Calculated properties

| Compound | Case | Method | Remark | Energy of the heaped or upright form less the flat-lying form [eV] |
|---|---|---|---|---|
| a 2-atom Ir cluster on bare β-Mo2N(001) | unreacted with the surface | PBEsol | the same calculation in r2SCAN+rVV10 missed its lab check; rests on an intact structure that is metastable against reacting with the surface | 2.09 |